Simulation summary

[DFT (r2SCAN)] Zr2CuAs4 [P-4m2]: mean atomic volume = 18.5 Å^3/atom
[hybrid DFT (HSE06)] tetragonal CaCuIn5 [#123]: near-Fermi-level density of states (DOS, window half-width ≈ 0.2 eV) = 0.381 states/eV per atom
[HISS+SOC] tetragonal Al2Mo3 [#127]: near-Fermi-level density of states (DOS, window half-width ≈ 0.2 eV) = 0.560 states/eV per atom
[hybrid DFT (HSE06)] Sc2C [R-3m] (remark: doubtful: it includes the strain energy of another functional's geometry): formation energy from the elements = -0.62 eV/atom
[PET-MAD-S 1.6 (machine-learned potential)] NaRhTe2 [R-3m] (remark: without LO-TO splitting): highest-frequency Γ mode without LO–TO splitting = 207 cm⁻¹
[DFT-PBEsol] triclinic Br4Cl2InLiNa2 [#1]: computed VBM–CBM gap = 3.02 eV
[DFT-PBEsol] orthorhombic La3P2Te [#71]: compression modulus = 73 GPa
[PET-OMat-S (machine-learned potential)] TaRhPt [P63/mmc], on the lattice of TaRhCo (remark: without LO-TO splitting): highest-frequency Γ mode without LO–TO splitting = 267 cm⁻¹
[r²SCAN+rVV10] rhombohedral Ca3S4Sb2Te2 [#166]: length of lattice vector a = 4.083 Å, unit cell dimension c = 60.01 Å, density = 4.296 g cm⁻³, mean distance to the closest neighbouring atom = 2.884 Å
[r²SCAN+D4] rhombohedral AuBi2Ga [#160], external pressure of 6 GPa: near-Fermi-level density of states (DOS, window half-width ≈ 0.2 eV) = 0.376 states/eV per atom, Fermi velocity averaged over the Fermi surface = 7.722 10⁵ m/s
[BEEF-vdW] cubic HfMgPd2 [#225]: formation energy from the elements = -0.68 eV/atom
[DFT (r2SCAN)] orthorhombic Ca2Ge3SiZn4 [#38]: density = 5.184 g cm⁻³, mean distance to the closest neighbouring atom = 2.619 Å, length of lattice vector a = 6.010 Å, b lattice parameter = 5.998 Å, unit cell dimension c = 10.44 Å, average distance between Si and its 5 nearest neighbours = 2.476 Å
[DFT (r2SCAN)] w-BN [#186], ε = -4.5% along [11-20], all other strain components zero: mean distance to the closest neighbouring atom = 1.521 Å, smallest first-neighbour distance of nitrogen = 1.521 Å, distance from nitrogen to the furthest atom in its first coordination sphere = 1.575 Å
[TM] hexagonal Mo3N5Nb2 [#187]: near-Fermi-level density of states (DOS, window half-width ≈ 0.2 eV) = 0.390 states/eV per atom
[DFT-PBEsol] rhombohedral Cd3S4SeZn2 [#160], -0.5% [11-20] uniaxial strain: mean atomic volume = 23.0 Å^3/atom
[hybrid DFT (HSE06)] tetragonal N2PRb [#140]: computed VBM–CBM gap = 2.49 eV